We ran PET-MAD-S 1.6 (machine-learned potential) on trigonal In₅AlN₄As₂ in P3m1, no. 156 and found that its lowest zone-center optical phonon frequency (negative if imaginary) is 31.52 cm-1.
When orthorhombic K₂Li₂TiS₄ in C222, no. 21 is calculated with r2SCAN, the lowest zone-center optical phonon frequency (negative if imaginary) is 30.59 cm-1, the one-third of the trace of the high-frequency dielectric tensor is 3.587 and the isotropically averaged refractive index n(λ → ∞) is 1.894.
We ran r2SCAN on NaH3N3C3O3Cl in R3m and found that its lowest zone-center optical phonon frequency (negative if imaginary) is 53.38 cm-1, its one-third of the trace of the high-frequency dielectric tensor is 2.289, its isotropically averaged refractive index n(λ → ∞) is 1.513 and its double refraction (ne − no) is -0.229.
In the lab, SiC (4H, P63mc) shows a thermal conductivity of 4.8 W/(cm K), or 480 W/(m K) (single crystal, 5e+15 carriers per cm³, in the basal plane, 298 K, n-type, steady-state temperature difference). In the lab, unstrained SiC (4H, P63mc) shows a thermal conductivity of 4.9 W/(cm K) (298 K, high purity) and a thermal conductivity of 324 W/(m K) (single crystal, along c, 300 K, semi-insulating). When 4H-silicon carbide (under biaxial strain of +1% in the (10-10) plane) is calculated with r2SCAN, the lowest zone-center optical phonon frequency (negative if imaginary) is 199.0 cm-1, the average κL at 300 K is 349.6 W/m·K, the κL (⊥ c, 300 K) is 374.3 W/m·K, the c-axis lattice thermal conductivity at 300 K is 300.2 W/m·K and the directionally averaged lattice thermal conductivity at 300 K without isotope scattering is 390.5 W/m·K.